| compound | space group | case | theory | remark | result |
|---|---|---|---|---|---|
| clean Ge(100)-p(2×2) with buckled dimers | - | C atom (bonded to 2 O and C) of intact adsorbed EtCOOH, coverage 0.78 per nm² | r2SCAN ΔSCF on r2SCAN+rVV10 geometries | not checked against measurements; less sure, as electrons probably drifted into a level that the hole pulls down | core-level C 1s binding-energy shift relative to C bonded to 2 O and C in gaseous EtCOOH -1.77 eV; final-state (screening) part of the C 1s shift (relative to C bonded to 2 O and C in gaseous EtCOOH) -3.66 eV |
| shorted TiN/PbZr0.5Ti0.5O3/TiN ferroelectric capacitor (tetragonal P4mm film, all layers (001)-oriented) | - | 17 cation planes thick, ending in (Zr,Ti)O2, ordered alloy, rock-salt TiN strained to fit the film, abrupt single-domain model, planes counted from the interface that the polarization points away from | r2SCAN+rVV10 | not checked against measurements; the electrode is strained by up to 5.5% | out-of-plane polar cation–anion displacement in cation layer 1 0.38 Å; out-of-plane polar cation–anion displacement in cation layer 2 0.44 Å; out-of-plane polar cation–anion displacement in cation layer 3 0.35 Å; out-of-plane polar cation–anion displacement in cation layer 4 0.46 Å; out-of-plane polar cation–anion displacement in cation layer 5 0.34 Å; out-of-plane polar cation–anion displacement in cation layer 6 0.45 Å |
| excess W atom in non-crystalline Si3N4 | - | charge 0, mean over cells | r2SCAN+rVV10 on r2SCAN geometries | not checked against measurements; a learned potential made the glass; the guest binds to a flaw of the glass in some cells; a saddle is unconfirmed; a lower path may be missing; the glass settles at the lowest site, which raises the barrier | E_m for migration 10 Å away from the lowest-energy site 5.08 eV |
| amorphous InGaZnO4 with 7.7 oxygen atoms per nm² of its clean surface exchanged for chlorine at 2 Cl per O | - | removal of one surface atom as InCl3(g), 1.16 nm² cell | rev-vdW-DF2//r2SCAN+rVV10 | not checked against measurements; a rebuilt layer, which a real surface needn't reach; an upper bound; one patch of a glass that a learned potential made | lowest removal energy found among the sites, with any ligands supplied by the surface 1.60 eV |
| H transfer to the surface (Si3H8* → SiH3SiH2SiH2* + H*) on the Si-terminated (112) slab of tetragonal MoSi2 with a preadsorbed Cl layer of 8.1 atoms nm⁻² | - | 1.24 nm² cell | harmonic transition-state theory on r2SCAN+rVV10//rev-vdW-DF2 | the same calculation in rev-vdW-DF2 missed its lab check on clean surfaces' barriers; the layer has a lower arrangement that the search missed; the surface itself rearranges; the layer rearranges into a higher form than its reference, and a lower one may exist; may include a further rebuilding of the surface | log₁₀ of the reaction probability per gas-surface collision at 300 °C, without blocking by the layer -14.3 |
| Si-substituted GaSb (F-43m, 1.56% Si occupancy on the Sb site, 2.7×10²⁰ cm⁻³) | - | periodic array of neutral dopants, at the undoped r2SCAN+rVV10 lattice, no spin-orbit coupling | DFT-r2SCAN | not checked against measurements | depth of the Fermi level below the VBM 0.162 eV; E_CBM − E_F 0.665 eV |
| Al(CH3)2Cl* ⟶ Al(CH3)Cl* + CH3* on Al/Ir-terminated IrAl(110) with a PF3 areal density of 2.9 per nm² | - | 1.02 nm² cell | rev-vdW-DF2 | this method missed its lab check on clean surfaces' barriers; the saddle has no imaginary mode on a rigid slab | TS energy vs. gas-phase reactant -1.44 eV |
| Cu substituting for Ti at the Σ5 (310)[001] symmetric tilt boundary in rocksalt TiN | - | substituting for Ti 0.1 Å from the boundary plane, one solute atom per 0.57 nm² | DFT-r2SCAN | not checked against measurements; the solute relaxes over 1 Å off that site | segregation energy relative to a substitutional site in bulk TiN (negative = favorable segregation) -0.31 eV |
| M-phase (P21/c) HfO2 (001) film with 6 layers of metal ions and vacuum on both sides | - | 2×1 cell, bare, doped with 1 N for O and 1 F for O per 53 Å² cell, dopants in the outermost cation layer | r2SCAN on r2SCAN+rVV10 geometries | not checked against measurements | N solution energy with HF and NH3 as sources and H2O as sink 1.074 eV per N; doping-induced shift of the dopant-side vacuum level relative to the far-side vacuum level -0.52 eV |
| product complex for the gas-phase abstraction reaction SiH3N(CH3)2 + F → SiH2N(CH3)2 + HF | - | doublet | PBE0-D3(BJ)//ωB97X-D3(BJ) | not checked against measurements | 298 K enthalpy referenced to the isolated reactants -229.8 kJ mol⁻¹ |
| In-Ga-O in the amorphous phase (In:Ga at. ratio 1:5) | - | O atom (of a hydroxyl; neighbours Ga at 1.84 Å (which has 4 O), Ga at 1.95 Å (4 O); H at 1.002 Å; 1.0 Å from the defect) at an O vacancy holding two H (charge +2; as one H on metal and a hydroxyl; the missing O was bonded to 3 Ga; nearest metals Ga at 1.8 Å, Ga at 2.1 Å, Ga at 2.1 Å, Ga at 3.1 Å and Ga at 3.6 Å) | r2SCAN ΔSCF | a learned potential made the glass; without the cell's charged background, about 0.2 eV higher per unit of positive charge | O 1s BE shift vs. mean O BE of the defect-free film 1.50 eV |
| bare NiO(100) | - | etch step *OH + *OH → *O + H2O(g) (H2O forming from OH and a neighbouring OH; once the site has reacted with 2 HBr), 1.38 nm² cell | transition-state theory on RPBE//r2SCAN+rVV10 | not checked against measurements; no Hubbard U; the initial surface may have a lower form | log10(k [s⁻¹]) of the activated step at 25 °C -0.9; log10(k [s⁻¹]) of the activated step at 250 °C 5.2; log10(k [s⁻¹]) of the activated step at 600 °C 8.4 |
| normal Al-O bond in the near-interface region of Al2O3 on cation-terminated In0.5Ga0.5As(001) | - | 1.3 Å into the amorphous Al2O3 from interface 1, the upper cation-terminated (001) face of In0.5Ga0.5As against Al2O3, total charge 0, reaction: among the atoms of Al-O + HCl, a step that breaks In-Cl, O-Al, Al-O and O-H and forms As-In, O-H, Al-O and Al-Cl | r2SCAN+rVV10 | one path at one site in one model; an end point may not be fully relaxed; the path dips below its end; not checked against measurements | E_FS relative to neutral site + HCl(g) 0.60 eV |
| rutile stannic oxide | - | In incorporated on the Sn sublattice next to In incorporated on the Sn sublattice, charge +1, spin 3/2, about C1 symmetry, nucleus: In with 6 O at 2.06 to 2.29 Å, part of the defect, 2.22 Å from the atom with the most spin | r2SCAN on HSE06 geometries | a lower, rearranged state exists; a state with opposed spins is lower; the ground state is unsure; the isotropic part lacks core polarization | ¹¹⁵In isotropic hyperfine constant -44.8 MHz; axial hyperfine parameter b for indium-115 (with A∥ = a + 2b) -0.56 MHz |
| zirconium disilicide | Cmcm, no. 63 | vacancy-mediated Be diffusion, on Si's site, paired with a vacancy of Si, axes c < a < b, rich limits set by the pure elements or spontaneous vacancies, ignoring other compounds | DFT-r2SCAN | this method missed its lab check; diffusion in real samples may be far faster | activation energy of diffusion with equilibrium vacancies, Zr-rich 1.62 eV; activation energy of diffusion with equilibrium vacancies, Si-rich 2.41 eV |
| Si-terminated TaSi2(10-12) with Cl at the transition state for inward diffusion | - | 1.0 Cl atoms/nm², between its most stable site up to 2.15 Å deep and that 2.15 to 4.3 Å deep | rev-vdW-DF2 | the saddle leads to a state with a displaced host atom | Δz of Cl from the topmost clean-surface atoms (positive outward) -4.14 Å; distance from the chlorine atom to its nearest silicon neighbor 2.17 Å; distance from the chlorine atom to its nearest tantalum neighbor 2.27 Å; Cl Bader charge -1.02 e |
| Nb atom occupying an Ni site in amorphous Ni50Ta50 | - | mean over sites | PBEsol on r2SCAN geometries | not checked against measurements; a learned potential made the glass; only 2 sites gave a value | substitution energy relative to bulk Nb and bulk Ni 1.14 eV |
| ditantalum carbide | P-3m1, no. 164 | interstitial O atom, most stable site, O taken from H2O with release of H2 | RPBE on rescaled r2SCAN geometries | not checked against measurements | heat of solution without zero-point correction 0.72 eV; energy of solution corrected for zero-point vibrations using r2SCAN frequencies 0.55 eV |
| zinc-blende InP | F-43m | Rh on In's site, charge +2, atom: In with 4 P at 2.55 to 2.65 Å, 4.1 Å from the defect | HSE06 ΔSCF on r2SCAN geometries | such values missed their lab check, which had only other elements; one k-point can split like atoms by about 0.3 eV | ΔBE(In 3d) vs. defect-free bulk 0.44 eV |
| hafnium mononitride | Fm-3m, no. 225 | - | RPBE on rescaled r2SCAN geometries | not checked against measurements | bulk Sharvin conductance per unit area in the [001] direction at 300 K 1.04 ×10¹⁵ S/m² |
| Ti at the Cu(111)/B1-TaN(111) CSL interface (Ta termination) | - | one solute atom per 0.72 nm², matched at 13:9 surface cells, rotated by 13.9°, TaN strained by -2.3% and -2.3% | DFT-r2SCAN | not checked against measurements; an idealized interface, with no sites tried inside the TaN; the partner has distorted; the conductor would break within itself first | surface segregation energy E_seg^surf relative to substitution in bulk Cu, solute on the Cu fracture surface (negative if bound) -0.19 eV |
| Cl-terminated Ge(001)-(2×1) | - | neutral Al atom on Ge's site, 1.28 nm² cell | rev-vdW-DF2//r2SCAN+rVV10 | r2SCAN+rVV10 missed its lab check | segregation energy from layer 9 to the surface layer, negative if favorable -0.80 eV; energy change on moving the atom from the ninth to the second layer 0.10 eV; E(layer 3, between dimer rows) − E(layer 9) -0.16 eV; ΔE_seg (L9 → L3, sub-dimer-row site), <0 favourable 0.22 eV; E(layer 4, between dimer rows) − E(layer 9) -0.07 eV; E_seg, 9th → 4th layer, under a dimer row (negative if favorable) 0.11 eV |
| the reaction SiH3CH3* → SiH2CH3* + H* on Ni/Si-terminated NiSi(111) precovered with 1.3 iPr-amd per nm² | - | 1.54 nm² cell, iPr-amd: N,N'-diisopropylacetamidinate | harmonic transition-state theory on optB88-vdW//rev-vdW-DF2 | the same calculation in rev-vdW-DF2 missed its lab check on clean surfaces' barriers; only an estimate, as no saddle converged | log10 of the reverse rate constant in s⁻¹ at 300 °C, per site at unit coverages 2.2; log₁₀ of the reaction probability per gas-surface collision at 300 °C, without blocking by the layer -1.9 |
| abstraction reaction SiH3N(CH3)2 + CF3 → SiH2N(CH3)2 + CHF3 in the gas phase | - | - | transition-state theory with Eckart tunneling on CCSD(T)//ωB97X-D3(BJ) | this method's rates of abstraction were about tenfold off measurements | log₁₀ of the rate coefficient in cm³ molecule⁻¹ s⁻¹ at 100 °C in the high-pressure limit -16.3; log₁₀ of the rate coefficient in cm³ molecule⁻¹ s⁻¹ at 200 °C in the high-pressure limit -15.8; log₁₀ of the rate coefficient in cm³ molecule⁻¹ s⁻¹ at 300 °C in the high-pressure limit -15.5; log₁₀ of the rate coefficient in cm³ molecule⁻¹ s⁻¹ at 400 °C in the high-pressure limit -15.2 |